Q: What does HSE06 on r²SCAN geometries give for an O atom (bonded to 1 In and 2 Ga; 2.17 Å from the defect) at an O vacancy holding two H (charge +2; as one H on metal and a hydroxyl; the missing O was bonded to 1 In and 2 Ga; nearest metals Ga at 1.8 Å, Ga at 1.9 Å, In at 2.5 Å, Ga at 3.2 Å and Ga at 3.6 Å) in amorphous indium gallium oxide with an atomic In:Ga ratio of 1:5 (remark: such values missed their lab check; a learned potential made the glass)?
A: The ¹⁷O C_Q is 6.75 MHz.

Task: estimate the G0W0@ωB97X-D3(BJ)//ωB97X-D3(BJ) result for gaseous Zr(OMe)3(OSiMe3) (name: trimethoxo(trimethylsiloxo)zirconium) (remark: not checked against measurements).
Answer: negative of the energy of occupied level 7 relative to vacuum, counted from the highest, degenerate levels grouped 12.8 eV, negative of the energy of occupied level 8 relative to vacuum, counted from the highest, degenerate levels grouped 13.4 eV, negative of the energy of occupied level 9 relative to vacuum, counted from the highest, degenerate levels grouped 13.7 eV, negative of the energy of occupied level 10 relative to vacuum, counted from the highest, degenerate levels grouped 14.3 eV, negative of the energy of occupied level 11 relative to vacuum, counted from the highest, degenerate levels grouped 15.2 eV and negative of the energy of occupied level 12 relative to vacuum, counted from the highest, degenerate levels grouped 15.2 eV

Task: estimate the rev-vdW-DF2 result for an ordered monolayer of the carboxylic acid C11H5F17O2 (R-COOH → RCOO* + H*, R = 1H,1H,2H,2H-perfluorodecyl, H* on a surface anion) on bare La₂O₃(0001) in its hexagonal polymorph (coverage 3.74 molecules nm⁻², 2 per surface cell) (remark: this kind of calculation missed its lab check; such changes were mostly too negative; includes a rearrangement of the surface).
Answer: coating-induced vacuum level shift without band bending 1.41 eV

Q: What does DD-r²SCAN give for a Sb atom occupying an Al lattice site in rhombohedral perovskite lanthanum aluminium oxide (M_tot = 0 μ_B at q = +2, M_tot = 1 μ_B at q = +1) (remark: one charge is never the lowest (negative U); from an extrapolated curve; such barriers missed their lab check, and real ones can be far lower)?
A: The height of the crossing point above the initial-state minimum in the configuration coordinate diagram, electron capture at q = +2 is 0.19 eV, the non-radiative electron-capture barrier by Marcus theory, starting from charge state +2 is 0.18 eV and the nonradiative hole capture barrier in the Marcus approximation, charge state +1 before capture is 2.15 eV.